Computed values

compound; system; functional; remark; substitutional yttrium energy relative to the most stable yttrium state there [eV]; energy of substitutional Y paired with an Rh-site vacancy, relative to the lowest-energy Y state there [eV]
in-plane Y diffusion at the Rh(111)/TiN(111) coincidence interface (Ti-terminated TiN); 16:13 supercell match, relative rotation 13.9°, with the strain (-0.4% and -0.4%) applied to TiN; r²SCAN; "this method missed its lab check; an idealized interface"; 0.00; 0.94